TiWRuAl3 (Amm2) | DFT (PBEsol) | density of states within about 0.2 eV of the Fermi level: 0.506 states/eV per atom | shear modulus (Hill average): 76.99 GPa | Young's modulus (Hill average): 201.2 GPa | Drude plasma energy (mean over directions): 2.592 eV | resistivity times mean free path, ρλ (mean over directions): 21.90 10⁻¹⁶ Ω m² | Poisson's ratio (Hill average): 0.306
SrPtGa (P-6m2) | DFT (r2SCAN) | density of states within about 0.2 eV of the Fermi level: 0.560 states/eV per atom | mean Fermi velocity: 5.751 10⁵ m/s | Drude plasma energy (mean over directions): 5.490 eV | Drude plasma energy (in the basal plane): 6.150 eV | Drude plasma energy (along c): 3.846 eV | resistivity times mean free path, ρλ (mean over directions): 12.47 10⁻¹⁶ Ω m²
Ru2RhAl3 (P4/mmm, No. 123) | AM05 | density of states within about 0.2 eV of the Fermi level: 0.620 states/eV per atom
MgSnTe2 (R-3m), at 1 GPa | rSCAN | density of states within about 0.2 eV of the Fermi level: 0.019 states/eV per atom
Cu3Ni3Sn2 (Fmmm), +3% biaxial strain in the (100) plane | HISS+SOC (remark: doubtful: it relaxed to a cell whose proportions differ from the given one's by over 8%) | density of states within about 0.2 eV of the Fermi level: 0.343 states/eV per atom | energy relative to the unstrained cell: 4.994 meV/atom | mean in-plane stress, positive in tension: 2.137 GPa
Ba2TiTaO6 (Fm-3m, No. 225) | mBEEF | density of states within about 0.2 eV of the Fermi level: 0.239 states/eV per atom
SrZn3Al (I4mm, No. 107) | hybrid DFT (HSE06) | density of states within about 0.2 eV of the Fermi level: 0.391 states/eV per atom
MoRu3Ge2 (P4/mmm) | hybrid DFT (HSE06) | density of states within about 0.2 eV of the Fermi level: 0.381 states/eV per atom | shear modulus (Hill average): 102.0 GPa | Young's modulus (Hill average): 272.9 GPa | elastic constant C11: 489.4 GPa | elastic constant C12: 140.2 GPa | elastic constant C13: 206.4 GPa
Pb3C2Ge (Imm2) | DFT-LDA | density of states within about 0.2 eV of the Fermi level: 0.103 states/eV per atom
ZrVSi (P4/nmm, No. 129) | HSE12 | density of states within about 0.2 eV of the Fermi level: 0.313 states/eV per atom
Pt2Ge (I4/mmm) | DFT (r2SCAN) | density of states within about 0.2 eV of the Fermi level: 0.254 states/eV per atom | mean Fermi velocity: 10.90 10⁵ m/s | Drude plasma energy (mean over directions): 7.126 eV | Drude plasma energy (in the basal plane): 5.912 eV | Drude plasma energy (along c): 9.080 eV | resistivity times mean free path, ρλ (mean over directions): 11.30 10⁻¹⁶ Ω m²
VWCN (Pm, No. 6), at the lattice parameters of TaWCN | DFT (r2SCAN) | density of states within about 0.2 eV of the Fermi level: 0.113 states/eV per atom
CaAg2Sn3 (P6/mmm, No. 191) | hybrid DFT (HSE06) | density of states within about 0.2 eV of the Fermi level: 0.264 states/eV per atom | shear modulus (Hill average): 10.21 GPa | Young's modulus (Hill average): 28.80 GPa | elastic constant C11: 86.73 GPa | elastic constant C12: 35.96 GPa | elastic constant C13: 32.23 GPa
W2V3 (Fmmm, No. 69) | r2SCAN+SOC | density of states within about 0.2 eV of the Fermi level: 1.005 states/eV per atom
Nb3VSn2 (Amm2, No. 38), at the lattice parameters of HfNb3Sn2 | LAK | density of states within about 0.2 eV of the Fermi level: 0.451 states/eV per atom
In4Bi (P-3m1, No. 164), +0.8% [1-100] uniaxial strain | DFT-LDA | density of states within about 0.2 eV of the Fermi level: 0.416 states/eV per atom | energy relative to the unstrained cell: 0.128 meV/atom | uniaxial stress, positive in tension: 0.222 GPa